Simulation summary

Task: estimate the optB86b-vdW result for lithium copper chloride (Li3CuCl2) (P4/nmm, tetragonal).
Answer: theoretical density 2.57 g cm⁻³, E_hull (compound itself excluded from the hull) 112 meV per atom and density of states at the Fermi level 0.11 per eV per atom

In the lab, I2O5 (P21/c) shows a density of 4.98 g/cm³ (298 K).
Task: estimate the r2SCAN+D4 result for I2O5 (Cmc21).
Answer: theoretical density 4.97 g cm⁻³

Q: What does r2SCAN give for strontium beryllium oxide (Sr3BeO4) (R-3c, rhombohedral)?
A: The theoretical density is 4.79 g cm⁻³, the E_hull (compound itself excluded from the hull) is 5 meV per atom and the cohesive energy is 5.54 eV/atom.

Q: What does r2SCAN+D4 give for SbSCl (Pna21)?
A: The theoretical density is 4.07 g cm⁻³ and the E_hull (compound itself excluded from the hull) is -8 meV per atom.

Q: What does r2SCAN+rVV10 give for thorium bismuth antimonide (Th5Bi3Sb) (P63/mcm, hexagonal)?
A: The V/N is 30.2 A^3/atom.

Task: estimate the r2SCAN+rVV10 result for CaBi2Br2 (R-3m).
Answer: magnetic moment 0.00 μB per atom

Task: estimate the HSE06 result for calcium bismuth bromide (Ca3BiBr3) (Pm-3m, cubic).
Answer: calculated E_gap 2.40 eV

Q: What does GW (G0W0@r2SCAN) give for CsAsO2 (Ama2)?
A: The calculated E_gap is 6.03 eV.